{"compound": "monoclinic HfO2", "space_group": "P21/c", "system": "Al–vacancy complex (Al_Hf–Vac_O)", "method": "DFT-r2SCAN", "transition level above valence band (+2/+1) [eV]": -0.12, "transition level above valence band (+1/0) [eV]": 3.48, "transition level above valence band (0/-1) [eV]": 3.83, "transition level above valence band (-1/-2) [eV]": 4.74}
{"compound": "monoclinic ScWN3", "space_group": "P21/m", "system": "Sc self-interstitial (Sc_i)", "method": "DFT-HSE06", "remark": "further charges may be stable", "transition level above valence band (+3/+2) [eV]": 1.74, "transition level below conduction band (+3/+2) [eV]": 0.85, "transition level above valence band (+2/+1) [eV]": 2.03, "transition level below conduction band (+2/+1) [eV]": 0.56}